ordered In0.5Ga0.5Se, isolated sheet
functional: PBE0@PBE
remark: doubtful
ionization energy: 6.78 eV

CsCaBr3 (P6_3/mmc, no. 194), (10-10) face, 6.7 Å film
functional: r2SCAN
ionization energy: 6.43 eV

rutile GeO2 (P4_2/mnm, no. 136), (1 1 0) face, 9.5 Å film
functional: r2SCAN
ionization energy: 8.04 eV

beta-SiC, (1 1 0) face, 7.7 Å film, hydrogen-capped
functional: HSE06@PBE
ionization energy: 5.71 eV

CdZnTe2, (110) film, about 9 Å thick, with S for the outermost Te
functional: HSE06@PBE
ionization energy: 5.97 eV

alpha-quartz SiO2, (0001) face, 7.3 Å film
functional: LDA
ionization energy: 8.76 eV
experiment: SiO2 (amorphous): ionisation energy = 9.4 eV

Si3C (R3m, no. 160), (11-20) face, 3.4 Å film
functional: LDA
ionization energy: 5.05 eV

rock-salt BaSe (Fm-3m), (001) surface, 6.6 Å film
functional: TPSS
ionization energy: 4.15 eV
experiment: BaSe (cubic, Fm-3m): ionisation energy = 4.7 eV (298 K, photoelectric threshold)

K3P (P63/mmc), (0001) surface, 15.2 Å film
functional: PBE
ionization energy: 2.10 eV

alpha-CaF2, (1 1 1) face, 9.2 Å film
functional: LDA
ionization energy: 8.42 eV
experiment: CaF2 (Fm-3m): ionisation energy = 11.96 eV (printed as work function, counted from valence band top)

tetragonal TlInSe2 (I4/mcm), (101) surface, 5.2 Å film
functional: LDA
ionization energy: 4.78 eV

Hf4TiSnS12 (P-1, no. 2), isolated sheet, 2 layers
functional: r²SCAN+D3(BJ)
ionization energy: 6.70 eV

Bi2Sb2SeS3Te2 (Pm, no. 6), isolated sheet, 1 layer
functional: HSE06@PBE
remark: doubtful
ionization energy: 5.99 eV

InS (P6_3/mmc, no. 194), isolated sheet, 4 layers
functional: r²SCAN+D3(BJ)
ionization energy: 6.17 eV

cadmoselite (CdSe), (10-10) face, 11.2 Å film
functional: PBEsol
ionization energy: 5.69 eV
experiment: CdSe (wurtzite, P63mc): ionisation energy = 6.62 eV (photothreshold)

ZnGeN2 (R3m, no. 160), (11-20) face, 9.5 Å film
functional: LDA
ionization energy: 5.68 eV